Simulation summary

Q: What does r2SCAN, against HSE06's band edges give for Mg_i in indium aluminum phosphide InAlP2 (#115)?
A: The defect's donor level, below the conduction-band bottom is 0.22 eV and the defect's deepest level, from the nearer band edge is 0.22 eV.